Simulation summary

near-interfacial V_O in an amorphous Al2O3/InGa3Zn2O8 bilayer, both layers amorphous, site in the amorphous Al2O3 film, 1.9 Å off interface 1, bonds to 2 aluminum and 1 gallium | hybrid DFT (HSE06) (remark: one site in one model; one charge is only metastable; a nearby site is lower; a lower state of another sort isn't counted; a lower structure may be missing; this method missed its lab check; includes rebonding) | vertical level above valence band of amorphous InGa3Zn2O8 (charge +1 to +2) 1.61 eV | relaxation energy after the vertical transition (charge +1 to +2) 1.87 eV | mass-weighted displacement ΔQ between the charge states (+2/+1) 8.2 amu^½ Å